Computed values

Formula	Symmetry	System	Theory	Remark	Result
gaseous WHF3	-	name: trifluorohydridotungsten	ωB97X-D3(BJ)	-	zero point energy (ZPE) 0.331 eV; lowest harmonic frequency 141 1/cm; maximum harmonic vibrational wavenumber 2124 1/cm
a-Al2O3 (7.2 OH/nm²)	-	reaction Mo(C6H6)2 → Mo(C6H6)* + C6H6 at a full inhibitor layer of aniline (bound by aniline + OH* → C6H6N* + H2O; 4.5 per nm²), less one molecule per cell,, 1.11 nm² cell, gas at 10 Pa	transition-state theory on rev-vdW-DF2//r2SCAN+rVV10	not checked against measurements; from a constrained structure, not a true saddle; one patch of a glass that a learned potential made; the constraint may raise the top; the slab has a lower form; with estimated vibrations	log k (base 10, k in s⁻¹) for the surface reaction from the adsorbed state at 250 °C -35.4
low-density amorphous structure of InGaZnO4 at 5.24 grams per cubic centimetre	-	Zn atom (bonded to 4 O at 1.89 to 1.98 Å), defect-free, quenched sample 5	r²SCAN	such values missed their lab check; a learned potential made the glass	zinc-67 quadrupolar coupling C_Q 21.4 MHz; quadrupolar asymmetry 0.55
dissociation of adsorbed Ti(CH2)(CH3) to adsorbed Ti(CH3) and CH2 on Si-terminated TiSi(210) (lattice constants b < c < a)	-	-	harmonic transition-state theory on rev-vdW-DF2	this method missed its lab check on barriers	log10 k_fwd (s⁻¹) at 200 °C 4.5; log10 k_fwd (s⁻¹) at 300 °C 6.0; log10 k_fwd (s⁻¹) at 400 °C 7.1; log10 of the reverse rate coefficient in s⁻¹ per surface site at 300 °C, for unit coverages of the reacting species 9.9
non-crystalline In2O3	-	O atom (bonded to 3 In; 2.81 Å from the defect) at interstitial H (charge -1; as H on metal; nearest metals In at 1.8 Å, In at 1.9 Å, In at 3.2 Å, In at 3.3 Å and In at 3.4 Å)	r²SCAN	such values missed their lab check; a learned potential made the glass; usually not the lowest form at this charge; includes a lasting rearrangement of the glass	nuclear quadrupole coupling constant C_Q of ¹⁷O 4.47 MHz; quadrupolar asymmetry 0.46
monoclinic HfO2	P2_1/c, monoclinic	Au(i) defect, charge 0, spin 1/2, about C1 symmetry, nucleus: Au with 3 O at 2.17 to 2.35 Å and 4 Hf at 2.59 to 2.81 Å, part of the defect and with the most spin	HSE	transition-metal guests' couplings missed their lab check; this charge is never the stable one	A(¹⁹⁷Au) principal value (smallest in magnitude) 1609 MHz; middle-magnitude ¹⁹⁷Au hyperfine A-tensor eigenvalue 1610 MHz; largest-magnitude ¹⁹⁷Au hyperfine A-tensor eigenvalue 1623 MHz; core-polarization part of the isotropic ¹⁹⁷Au hyperfine coupling 6.91 MHz
polar orthorhombic (Pca21) HfO2 with Ce on 12.5% of the cation sites	-	stress-free, one quasi-random Hf28Ce4O64 cell, uniform polarization reversal through the tetragonal structure	HSE06 on r2SCAN+rVV10 geometries	not checked against measurements	polarization switching barrier 56.5 meV per formula unit
a Si dangling bond (backed by three Si) near the interface of ZrO2/SiO2 on Si(001)	-	0.7 Å into the Si from interface 4, the lower (001) face of Si against SiO2, Fermi level at the VBM of Si, against H2 molecules	HSE	one site in one model; not checked against measurements	E_f from the H-passivated site, q = +1 1.09 eV; E_f from the H-passivated site, q = 0 1.03 eV; E_f from the H-passivated site, q = -1 1.82 eV
Al(CH3)2ClI* → Al(CH3)2Cl* + I* on the Al-terminated θ-CuAl2(001) surface	-	-	RPBE//rev-vdW-DF2	the saddle has no imaginary mode on a rigid slab	intrinsic activation energy of the surface step, from the adsorbed reactant 0.31 eV
Ga dangling bond (backed by three N) with added F near the interface of Al2O3 on Al0.25Ga0.75N(0001)	-	0.8 Å into the Al0.25Ga0.75N from interface 1, the Ga face, (0001), of Al0.25Ga0.75N against Al2O3	r²SCAN	one site in one model; the site was built around H, so may be tight; a lower structure may be missing; the passivant also bonds to other atoms; not checked against measurements	energy required to remove the F atom to a free neutral atom at fixed defect charge 0 5.65 eV; F binding energy E_b (free-atom reference, E_F at the Al0.25Ga0.75N VBM, positive = bound) 3.35 eV; energy gain on capture of a neutral F atom from vacuum (Fermi level at the centre of the Al0.25Ga0.75N gap, positive if exothermic) 4.80 eV; binding energy with respect to free atomic fluorine for a Fermi level at the Al0.25Ga0.75N conduction-band edge (positive means favourable) 5.58 eV
an extra Si atom in amorphous Ta50Si20N30	-	relaxed from the largest voids, mean over sites	PBEsol on r2SCAN geometries	the same calculation in r2SCAN missed its lab check; a learned potential made the glass; the glass settled further at some sites; single hops understate the barrier to diffusion	migration barrier of the lowest-energy single hop, relative to its starting site 1.34 eV; saddle-point energy of the lowest-barrier hop relative to bulk Si 1.76 eV
bimolecular surface reaction of Al(CH3)3 and MoF6 adsorbates to Al(CH3)3F and MoF5 adsorbates on the (110) face of molybdenum	-	-	rev-vdW-DF2	this method missed its lab check; an adsorbed state has a lower form, perhaps behind a barrier; only an estimate, as no saddle converged; the top lies below the separated reactants or products	activation energy E_a (reference: reactants adsorbed separately) -0.63 eV
NH2/NH-terminated amorphous Si3N4 (4.3 NH2/nm², 4.3 NH/nm²)	-	reaction N-H* + Ru(tmm)(CO)3 → N-Ru(CO)3(tmm·H)* (Ru(tmm)(CO)3 = tricarbonyl(trimethylenemethane)ruthenium) at a full inhibitor layer of acetylacetone (enol) (bound by Hacac + NH2* → C5H7O2* + NH3; 3.4 per nm²), less one molecule per cell,, 1.16 nm² cell, gas at 10 Pa	transition-state theory on optB88-vdW//r2SCAN+rVV10	not checked against measurements; its edge-sharing tetrahedra may be unusually reactive; one patch of a glass that a learned potential made; the slab has a lower form; with estimated vibrations	log k (base 10, k in s⁻¹) for the surface reaction from the adsorbed state at 250 °C -13.2
isolated neutral Rh–Cd diatomic system	-	lowest electronic state found, spin-unrestricted	scalar-relativistic r2SCAN	-	⟨S^2⟩ at 0.8 Å separation 0.76; ⟨S^2⟩ at 0.9 Å separation 0.76; ⟨S^2⟩ at 1 Å separation 1.40; ⟨S^2⟩ at 1.1 Å separation 1.85; ⟨S^2⟩ at 1.2 Å separation 1.09; ⟨S^2⟩ at 1.3 Å separation 0.79
methylated a-SiO2 representing SiOCH, with surface densities of 2.8 nm⁻² for Si-CH3 and 1.4 nm⁻² for OH	-	reaction C-H* + RuO4 → C-(RuO4·H)* at a full inhibitor layer of butyltrihydroxysilane (bound by Si(nBu)(OH)3 → SiC4H11O3* + H*; 2.8 per nm²), 1.45 nm² cell	ωB97M-V//r2SCAN+rVV10	not checked against measurements; one patch of a glass that a learned potential made; the slab may have a lower form	reaction energy to the adsorbed products, relative to the separated reactants -2.04 eV
amorphous WO3 with 4.1 OH/nm² (model of the native oxide on W)	-	Mo(CO)6 adsorbed, 1.46 nm² cell, gas at 10 Pa	transition-state theory on ωB97M-V//r2SCAN+rVV10	not checked against measurements; one patch of a glass that a learned potential made	log10 θ_eq of the intact molecule at 250 °C, neglecting reactions -7.3